Crystal  Space group  Case  Functional  Remark  Electron effective mass [m₀]
Li₃POSe₃  Cm, monoclinic  -  PBEsol  -  0.82
TaRb₃S₄  I4̄3m, cubic  -  HSE06  -  0.87
SnBa₃Te₃S  Cm, monoclinic  -  r2SCAN  -  0.40
CaSnSb2O8  C2/m  -  r2SCAN  -  0.26
MnRaTeO₆  P312, trigonal  at 6 GPa  SCAN  -  0.98
C₆H₈O₄  P1, triclinic  at 1 GPa  LDA  doubtful  2.45
InAlZnS₂Te₂  C2, monoclinic  -  GLLB-SC  doubtful  0.27
SrC4O4  I41/amd  -  r2SCAN  -  2.65
C₂H₅N₃O₃  Cc, monoclinic  -  rVV10  -  2.28
MgCa₄SrSe₆  C2/m, monoclinic  -  r2SCAN  doubtful  0.41
SrCaMgPAs  Cmc21  +2.4% biaxial strain in the (100) plane  GLLB-SC  -  0.41
Al3PAs2  I-4m2  -  HSE06  doubtful  0.32
LiAlSe2  R3m  -  r2SCAN  -  0.21
Cu2HgSiSSe3  Cm  -  HSE06  -  0.14
C6H14O5  C2  at 3 GPa  rVV10  doubtful  3.29
Ba3RhC3N3  P63/m  +1.6% uniaxial strain along [11-20], other dimensions held  PBEsol  -  0.75
SbPS₂Se₂  P1, triclinic  -  PBEsol  -  0.28
Ba2HfSe4  P21/m  -  PBEsol  -  0.63
C₂₂H₂₄S₂  P1̄, triclinic  at 1.5 GPa  r2SCAN+rVV10  doubtful  4.09
C4H10Te  P1  -  r2SCAN+D3(BJ)  -  0.78
RbCaRhF6  F-43m  -  r2SCAN  -  1.83
C₅H₅ClIAs  P2₁/m, monoclinic  at 3 GPa  rVV10  doubtful: the cell isn't fully relaxed  1.36
C₂₆H₃₄N₄  P1̄, triclinic  at 3 GPa  GAM  -  1.98
Bi₂Ca₂Sr₂Se  I4/mmm, tetragonal  -  r2SCAN  -  0.10
xenon difluoride  I4/mmm, tetragonal  ε = +1.5% along [001], all other strain components zero  r2SCAN+D3(BJ)  -  1.63
BeCdPb₂S₄  P3m1, trigonal  -  HSE06  -  0.90
GaAlS₂Se  Cmc2₁, orthorhombic  ε_biax = +1.6% in the (010) plane, all other strains zero  r2SCAN+D3(BJ)  -  0.43
C₁₈H₁₂N₄  P1̄, triclinic  at 0.5 GPa  r2SCAN+rVV10  -  1.09
MgAgCl3  P-31m  -  r2SCAN  -  0.48
ZnHgMg₂Te₄  P3m1, trigonal  -  mBEEF  -  0.09
C₈H₆N₂O₂Se₄  P1̄, triclinic  -  rVV10  doubtful  0.71
C10H4N2S2  P-1  at 4 GPa  rVV10  -  1.61